At the r2SCAN level, Na4TeO5 in P-1, No. 2 shows a shear modulus of elasticity of 45 GPa and an E of 110 GPa.

At the r2SCAN+rVV10 level, NdTe2 in P4/nmm shows a shear modulus of elasticity of 28.1 GPa and an E of 73 GPa.

According to r2SCAN, Rb3BP2 in C2/c, No. 15 has a shear modulus of elasticity of 8 GPa and an E of 22 GPa.

According to r2SCAN, Zn4Pd4Gd3 in Immm, No. 71 has a shear modulus of elasticity of 23 GPa and an E of 64 GPa.

According to r2SCAN, FeNiS4 in P21/c, No. 14 has a shear modulus of elasticity of 101 GPa and an E of 235 GPa.

According to r2SCAN, ZrP2Se6 in R3, No. 146 has a shear modulus of elasticity of 8 GPa and an E of 21 GPa.

At the r2SCAN level, LaAs2 in P21/c, No. 14 shows a shear modulus of elasticity of 40 GPa and an E of 99 GPa.

At the r2SCAN level, AgAsO2 in P21 shows a shear modulus of elasticity of 10 GPa and an E of 29 GPa.

According to r2SCAN, AlV3C2 in P63/mmc, No. 194 has a shear modulus of elasticity of 163 GPa and an E of 389 GPa.

According to r2SCAN, CuBaN in C2/c, No. 15 has a shear modulus of elasticity of 23 GPa and an E of 60 GPa.

According to r2SCAN, LiNbO3-type SnZnO3 has a shear modulus of elasticity of 84 GPa and an E of 221 GPa.

At the r2SCAN level, SrNaAs in P-62m, No. 189 shows a shear modulus of elasticity of 29 GPa and an E of 69 GPa.

According to r2SCAN, Sc2Cr2TiO8 in C2/m has a shear modulus of elasticity of 75.7 GPa and an E of 201 GPa.

According to r2SCAN+rVV10, Zn5Se4S in R3m has a shear modulus of elasticity of 31 GPa and an E of 80 GPa.

At the r2SCAN+rVV10 level, La2SbTe3 in P4/nmm, No. 129 shows a shear modulus of elasticity of 30 GPa and an E of 76.8 GPa.

According to r2SCAN, defect chalcopyrite Ga2ZnSe4 has a shear modulus of elasticity of 28 GPa and an E of 69 GPa.

According to r2SCAN, RaSi in Cmcm has a shear modulus of elasticity of 19 GPa and an E of 48 GPa.

According to r2SCAN, Al4Fe3Mn2 in I4/mmm, No. 139 has a shear modulus of elasticity of 74 GPa and an E of 185 GPa.

At the r2SCAN level, Pd7Fe5 in P4/mmm, No. 123 shows a shear modulus of elasticity of 66 GPa and an E of 177 GPa.

According to r2SCAN, Zr3WN4 in Pm-3m has a shear modulus of elasticity of 137 GPa and an E of 354 GPa.

At the r2SCAN level, Au7Pd3 in C2/m, No. 12 shows a shear modulus of elasticity of 30 GPa and an E of 84 GPa.

At the r2SCAN level, KH2PO3S in Cm, No. 8 shows a shear modulus of elasticity of 15 GPa and an E of 37 GPa.

At the r2SCAN level, WP in I41md, No. 109 shows a shear modulus of elasticity of 129 GPa and an E of 332 GPa.

At the r2SCAN level, TcSi in P213 shows a shear modulus of elasticity of 108 GPa and an E of 282 GPa.